First-principles data

Co (space group P63/mmc), B atoms randomly occupying interstitial sites, 6.2 per 100 lattice sites, begun with parallel moments / r2SCAN on PBEsol geometries (remark: many defects may have changed form on relaxing; not fully relaxed; this functional tends to overestimate metals' moments) / mean size of an atom's magnetic moment: 1.64 μB / largest size of an atom's magnetic moment: 1.90 μB